First-principles data

When the point defect Sb<sub>Si</sub> (site 1 of 3) in trigonal NbSiC<sub>2</sub> (space group P3m1) (1/9 substitution) is calculated with PBE, the density of states within about 0.4 eV of the Fermi energy is 0.368 states/eV per atom. When the point defect Nb<sub>Ti</sub> (3-fold site) in trigonal Al<sub>2</sub>W<sub>3</sub>Ti<sub>3</sub>C<sub>4</sub> (space group P-3m1) (1/12 substitution) is calculated with r2SCAN, the density of states within about 0.4 eV of the Fermi energy is 0.338 states/eV per atom. We ran SCAN on the point defect N<sub>O</sub> (site 3 of 3) in tetragonal Nb<sub>2</sub>SrBaO<sub>6</sub> (space group P4/mmm) (dopant: N, 8.33%) and found that its density of states within about 0.4 eV of the Fermi energy is 0.216 states/eV per atom. When the point defect V<sub>Ni</sub><sup>0</sup> in rhombohedral Ni (space group R-3m) (biaxial ε<sub>∥</sub> = +1.6% on (111), 27 atoms/cell) is calculated with PBE, the density of states within about 0.4 eV of the Fermi energy is 1.568 states/eV per atom, the DOS spin polarization near E<sub>F</sub> is -72.07 %, the net spin magnetic moment per cell is 17.4 μ_B and the highest spin moment of any atom is 0.750 μ_B. We ran PBE on Nb substituting for Mo in TiMoS4 (space group P-6m2) (1 in 4) and found that its density of states within about 0.4 eV of the Fermi energy is 0.354 states/eV per atom. We ran r2SCAN+D3(BJ)-ATM on S substituting for N (site 1 of 6) in Hf3TaNb2N6 (space group P3m1) (16.7% S) and found that its density of states within about 0.4 eV of the Fermi energy is 0.311 states/eV per atom. When the point defect Ag<sub>Pt</sub> in monoclinic PtPdTe<sub>2</sub> (space group P2<sub>1</sub>/m) (dopant: Ag, 12.5%) is calculated with PBEsol, the density of states within about 0.4 eV of the Fermi energy is 0.478 states/eV per atom. When fluorite-type CoSi<sub>2</sub> (space group Fm-3m) is calculated with BLYP, the density of states within about 0.4 eV of the Fermi energy is 0.350 states/eV per atom. When the point defect Te<sub>As</sub> (4-fold site) in tetragonal ZrZn<sub>4</sub>P<sub>2</sub>As<sub>2</sub> (space group P4/mmm) (dopant: Te, 25%) is calculated with PBEsol, the density of states within about 0.4 eV of the Fermi energy is 0.198 states/eV per atom. We ran PBEsol on the point defect La<sub>Th</sub> (8-fold site) in hexagonal Bi<sub>3</sub>Th<sub>5</sub> (space group P6<sub>3</sub>/mcm) (1/20 substitution) and found that its density of states within about 0.4 eV of the Fermi energy is 1.221 states/eV per atom. We ran WC on cubic Al<sub>2</sub>NiFe (space group Fm-3m) and found that its density of states within about 0.4 eV of the Fermi energy is 0.564 states/eV per atom, its DOS spin polarization near E<sub>F</sub> is 8.85 % and its highest spin moment of any atom is 0.331 μ_B. We ran PW91 on the point defect V<sub>W</sub><sup>0</sup> in hexagonal WTaN<sub>2</sub> (space group P-6m2) (36-atom simulation cell) and found that its density of states within about 0.4 eV of the Fermi energy is 0.189 states/eV per atom. We ran r2SCAN on a neutral Ta vacancy in TaNb4N5 (space group P-6m2) (40-atom cell) and found that its density of states within about 0.4 eV of the Fermi energy is 0.186 states/eV per atom. We ran PBE on rhombohedral SbAs<sub>3</sub> (space group R-3m) (remark: doubtful) and found that its density of states within about 0.4 eV of the Fermi energy is 0.182 states/eV per atom. When the point defect Sn<sub>Nb</sub> in body-centered cubic Nb (1/32 substitution) is calculated with PBE, the density of states within about 0.4 eV of the Fermi energy is 1.246 states/eV per atom. We ran LDA on cubic SnCu<sub>4</sub>Mg (space group F-43m) and found that its density of states within about 0.4 eV of the Fermi energy is 0.193 states/eV per atom.